Calculated properties

[DFT-r2SCAN] MgCr3S4 (#15): magnetic moment = 0.00 μ_B/atom
[r²SCAN+U] CoWO3(CO3) (#14): magnetic moment = 0.00 μ_B/atom
[r²SCAN+rVV10] aluminum selenide (#11): magnetic moment = 0.00 μ_B/atom
[DFT-r2SCAN] Ge2WO5 (#4): magnetic moment = 0.00 μ_B/atom
[r²SCAN+U] KSr2Ni2O6 (#1) (remark: the magnetic order is undecided): magnetic moment = 0.18 μ_B/atom
[DFT-r2SCAN] Rh2Sn6Ge (Pcca): magnetic moment = 0.00 μ_B/atom
[DFT-r2SCAN] Ni6TeO6F6 (R-3): magnetic moment = 0.00 μ_B/atom
[DFT-r2SCAN] Zn3In2N4 (#166): magnetic moment = 0.00 μ_B/atom